Simulation summary

1. a-InGaZnO4 (low density, 5.24 g/cc), Ga atom (bonded to 4 O at 1.81 to 1.89 Å) (the higher in coupling of 2 such), sample 2, generated by quenching, no defect introduced: LAK on r2SCAN geometries (remark: such values missed their lab check; a learned potential made the glass) gallium-71 quadrupolar coupling C_Q 15.6 MHz